{"compound": "tin diselenide", "system": "Bi substitutional on Sn in a sheet, 8.33% Bi", "method": "r2SCAN", "remark": "doubtful", "total spin magnetic moment of the cell [μ_B]": 0.500, "max. atomic spin moment ms [μ_B]": 0.043}
{"compound": "ordered Mg₀.₅Zn₀.₅O", "space_group": "R3̄m", "system": "N substitutional on O, 1 in 14", "method": "PBEsol", "total spin magnetic moment of the cell [μ_B]": 1}
{"compound": "In3Ga4AlP8", "space_group": "Pm", "system": "Ru substituting for Ga (site 2 of 4), 1 in 8", "method": "HSE06+D3(BJ)", "remark": "doubtful", "total spin magnetic moment of the cell [μ_B]": 0.500, "max. atomic spin moment ms [μ_B]": 0.274}
{"compound": "hexagonal zinc telluride", "space_group": "P6₃mc", "system": "neutral Zn antisite on the Te site, 36-atom cell", "method": "PBE+D3", "remark": "doubtful", "total spin magnetic moment of the cell [μ_B]": 0.500, "max. atomic spin moment ms [μ_B]": 0.177}
{"compound": "Sn3N4", "space_group": "P31c", "system": "C substituting for N (site 4 of 4), 1 in 16", "method": "r2SCAN", "total spin magnetic moment of the cell [μ_B]": 1, "max. atomic spin moment ms [μ_B]": 0.426}
{"compound": "kalsilite (KAlSiO₄)", "space_group": "P6₃", "system": "Sb substitutional on Si, 1 in 6", "method": "WC", "total spin magnetic moment of the cell [μ_B]": 1, "max. atomic spin moment ms [μ_B]": 0.156}
{"compound": "YSc₂Al₂N₅", "space_group": "C2/m", "system": "neutral interstitial H, 30-atom cell", "method": "r2SCAN", "remark": "doubtful", "total spin magnetic moment of the cell [μ_B]": 1}
{"compound": "Ba₃BAsO₃", "space_group": "P6₃/mmc", "system": "F substitutional on O, 16.7% F", "method": "r2SCAN", "remark": "doubtful: the moment doesn't fit the electron count, so bands are partly filled on this k-mesh", "total spin magnetic moment of the cell [μ_B]": 0.761, "max. atomic spin moment ms [μ_B]": 0.035}
{"compound": "alpha-LiH2N", "space_group": "I-4", "system": "neutral H vacancy (site 1 of 2), 32-atom cell", "method": "r²SCAN+D3(BJ)", "total spin magnetic moment of the cell [μ_B]": 1, "max. atomic spin moment ms [μ_B]": 0.594}
{"compound": "Ge3Si3N8", "space_group": "Pm", "system": "neutral Ge vacancy (site 1 of 3), 28-atom cell", "method": "mBJ", "total spin magnetic moment of the cell [μ_B]": 4, "max. atomic spin moment ms [μ_B]": 0.621}
{"compound": "ScAl₅N₆", "space_group": "R3", "system": "C substitutional on N (site 4 of 4), 1 in 12", "method": "PBE", "total spin magnetic moment of the cell [μ_B]": 0.989}
{"compound": "cotunnite-type calcium hydride", "system": "neutral H self-interstitial, 24-atom cell", "method": "PBE", "total spin magnetic moment of the cell [μ_B]": 1, "max. atomic spin moment ms [μ_B]": 0.071}
{"compound": "Ga₅Al₂Sb₇", "space_group": "Imm2", "system": "neutral vacancy on the Al sublattice, 28-atom cell", "method": "r2SCAN", "remark": "doubtful: the moment doesn't fit the electron count, so bands are partly filled on this k-mesh", "total spin magnetic moment of the cell [μ_B]": 0.781, "max. atomic spin moment ms [μ_B]": 0.105}
{"compound": "BeCdSSe", "space_group": "R3m", "system": "Sb substitutional on S, 1 in 7", "method": "TPSS", "total spin magnetic moment of the cell [μ_B]": 0.999, "max. atomic spin moment ms [μ_B]": 0.219}
{"compound": "Ge₂SiN₄", "space_group": "Pm", "system": "neutral vacancy on the N sublattice (site 2 of 8), 42-atom cell", "method": "PBEsol", "total spin magnetic moment of the cell [μ_B]": 1, "max. atomic spin moment ms [μ_B]": 0.100}
{"compound": "Rb2NiTe2", "space_group": "C2/m", "system": "Bi substituting for Te, 1 in 14", "method": "PBE", "total spin magnetic moment of the cell [μ_B]": 1, "max. atomic spin moment ms [μ_B]": 0.263}
{"compound": "GaBAs₂", "space_group": "P4̄m2", "system": "Te substitutional on B, 1 in 8", "method": "PBE+D3", "remark": "doubtful: the moment doesn't fit the electron count, so bands are partly filled on this k-mesh", "total spin magnetic moment of the cell [μ_B]": 0.757, "max. atomic spin moment ms [μ_B]": 0.110}
{"compound": "ordered Ba₀.₇₅Sr₀.₂₅MoO₄", "space_group": "P1", "system": "N substitutional on O (site 16 of 16), 1 in 32", "method": "r²SCAN+rVV10", "total spin magnetic moment of the cell [μ_B]": 1, "max. atomic spin moment ms [μ_B]": 0.555}
{"compound": "Ga₃As₂Sb", "space_group": "Imm2", "system": "Fe substitutional on Ga (next to 2 As and 2 Sb), 16.7% Fe", "method": "PBE+U", "remark": "doubtful: the moment doesn't fit the electron count, so bands are partly filled on this k-mesh", "total spin magnetic moment of the cell [μ_B]": 4.185, "max. atomic spin moment ms [μ_B]": 3.380}
{"compound": "SnGeSi2O8", "space_group": "Cmm2", "system": "neutral Si vacancy (site 1 of 2), 24-atom cell", "method": "PBEsol", "remark": "doubtful: the cell isn't fully relaxed", "total spin magnetic moment of the cell [μ_B]": 2.309, "max. atomic spin moment ms [μ_B]": 0.536}
{"compound": "Ba2SrTi3O9", "space_group": "P4mm", "system": "Ga substituting for Ti (site 3 of 3), 1 in 6", "method": "LDA+U", "remark": "doubtful", "total spin magnetic moment of the cell [μ_B]": 0.474, "max. atomic spin moment ms [μ_B]": 0.069}
{"compound": "ScIn2AlGa2N6", "space_group": "Cm", "system": "C substituting for N (next to 3 In and 1 Sc), 1 in 18", "method": "PBE", "remark": "doubtful", "total spin magnetic moment of the cell [μ_B]": 0.329, "max. atomic spin moment ms [μ_B]": 0.081}
{"compound": "stishovite (SiO2)", "space_group": "P42/mnm", "system": "N substituting for O, under +1% of biaxial strain in the (001) plane, 3.12% N", "method": "PBEsol", "total spin magnetic moment of the cell [μ_B]": 1, "max. atomic spin moment ms [μ_B]": 0.524}
{"compound": "ordered Ga₀.₇₅Al₀.₂₅P₀.₅As₀.₅", "space_group": "P3m1", "system": "neutral vacancy on the Ga sublattice (site 3 of 3), 32-atom cell", "method": "PBE", "remark": "doubtful: the moment doesn't fit the electron count, so bands are partly filled on this k-mesh", "total spin magnetic moment of the cell [μ_B]": 0.667, "max. atomic spin moment ms [μ_B]": 0.077}
{"compound": "boron subphosphide", "space_group": "R3̄m", "system": "S substitutional on P, 1 in 4", "method": "r2SCAN", "total spin magnetic moment of the cell [μ_B]": 0.998, "max. atomic spin moment ms [μ_B]": 0.351}
{"compound": "lonsdaleite germanium", "system": "substitutional N impurity, under -2% of biaxial strain in the (0001) plane, 25% N", "method": "PBE", "remark": "doubtful", "total spin magnetic moment of the cell [μ_B]": 0.084, "max. atomic spin moment ms [μ_B]": 0.015}
{"compound": "MgVCrO₄", "space_group": "Imma", "system": "P substitutional on vanadium, 1 in 4", "method": "PBEsol", "total spin magnetic moment of the cell [μ_B]": 4, "max. atomic spin moment ms [μ_B]": 2.518}
{"compound": "bismuth sodium titanate", "space_group": "R3", "system": "Nb substitutional on Ti (6-fold site), 12.5% Nb", "method": "PBEsol", "remark": "doubtful", "total spin magnetic moment of the cell [μ_B]": 0.257, "max. atomic spin moment ms [μ_B]": 0.047}
{"compound": "InAlO₃", "space_group": "R3c", "system": "Cd substitutional on In, 1 in 8", "method": "BLYP", "remark": "doubtful: a missing or small moment may come from starting with too little spin, or none", "total spin magnetic moment of the cell [μ_B]": 0.000, "max. atomic spin moment ms [μ_B]": 0.000}
{"compound": "Hf₂SnSe₆", "space_group": "P3̄m1", "system": "As substitutional on Se (site 1 of 3), 1 in 24", "method": "LDA", "remark": "doubtful", "total spin magnetic moment of the cell [μ_B]": 0.333, "max. atomic spin moment ms [μ_B]": 0.035}
{"compound": "ordered In₀.₅Ga₀.₅P₀.₅As₀.₅", "space_group": "R3m", "system": "Ge substitutional on In, 1 in 7", "method": "PBE", "remark": "doubtful", "total spin magnetic moment of the cell [μ_B]": 0.239, "max. atomic spin moment ms [μ_B]": 0.027}
{"compound": "AgInPCl", "space_group": "Cm", "system": "Mg substitutional on In, under +4.5% of biaxial strain in the (10-10) plane (on the ordered crystal's own axes), 11.1% Mg", "method": "HSE06", "remark": "doubtful", "total spin magnetic moment of the cell [μ_B]": 1}